formula  space group  case  expt.  functional  remark  result
PtNiSi₂  Pmn2₁  Fe at the Ni position, dopant: Fe, 12.5%  -  DFT-r2SCAN  -  density of states within about 0.4 eV of the Fermi level 0.264 states/eV per atom
Y₂CH₂  P3̄m1  Si at the C position, site fraction 1/6  -  SCAN  -  density of states within about 0.4 eV of the Fermi level 0.189 states/eV per atom
fcc Ag  -  -  plasma energy 9.2 eV (Drude fit with constant interband permittivity)  DFT-PBEsol  -  density of states within about 0.4 eV of the Fermi level 0.277 states/eV per atom; Drude plasma energy (mean over directions) 9.228 eV; resistivity times mean free path, ρλ (mean over directions) 8.322 10⁻¹⁶ Ω m²
rutile MnO₂  -  neutral Mn vacancy, 24-atom supercell  -  DFT-PBEsol  -  density of states within about 0.4 eV of the Fermi level 0.477 states/eV per atom; spin polarisation near the Fermi level -15.36 %; net spin moment of the cell 3.485 μB; largest spin moment on one atom 1.902 μB
Si₃CGe₂  Cm  B at the C position (site 1 of 2), site fraction 1/6  -  DFT-PBEsol  -  density of states within about 0.4 eV of the Fermi level 0.095 states/eV per atom
Hf4NbN5  R-3m  -  -  AM05  -  density of states within about 0.4 eV of the Fermi level 0.309 states/eV per atom
SnGeSi  P3m1  -  -  PW91  -  density of states within about 0.4 eV of the Fermi level 0.058 states/eV per atom
AgO  P4₂/mmc  F at the O position, site fraction 1/16  -  optB88-vdW  -  density of states within about 0.4 eV of the Fermi level 0.503 states/eV per atom
SnGeCSi₉  Cm  Co at the Si position (site 6 of 9), dopant: Co, 5.56%  -  DFT-r2SCAN  -  density of states within about 0.4 eV of the Fermi level 0.196 states/eV per atom
AgCuIn₄  I422  Mg at the Ag position, dopant: Mg, 25%  -  DFT-PBEsol  -  density of states within about 0.4 eV of the Fermi level 0.371 states/eV per atom
ZrNb3Si2C6  P3m1  B substituting for C (site 3 of 6), 1 in 18  -  DFT-PBE  doubtful: the average over energy may be far from the value at the Fermi level itself, and can even change the other way  density of states within about 0.4 eV of the Fermi level 0.335 states/eV per atom
Ga  Cmce  neutral Ga interstitial, 32-atom cell  -  DFT-PBE  -  density of states within about 0.4 eV of the Fermi level 0.297 states/eV per atom
hollandite KIr₄O₈  I4/m  neutral interstitial B atom, 26-atom supercell  -  PW91  -  density of states within about 0.4 eV of the Fermi level 0.464 states/eV per atom
BaCaSb₄  Pm  Ge at the Sb position (site 4 of 4), site fraction 1/16  -  PW91  -  density of states within about 0.4 eV of the Fermi level 0.256 states/eV per atom
ZrCl3  P63/mcm  Ti substituting for Zr, 1 in 6  -  PBE+D3(BJ)  -  density of states within about 0.4 eV of the Fermi level 0.271 states/eV per atom; spin polarisation near the Fermi level 36.34 %; net spin moment of the cell 0.570 μB; largest spin moment on one atom 0.451 μB
Mo2SeTe3  Pm  Bi substituting for Te (site 3 of 6), 8.33% Bi  -  r²SCAN+D3(BJ)  -  density of states within about 0.4 eV of the Fermi level 0.348 states/eV per atom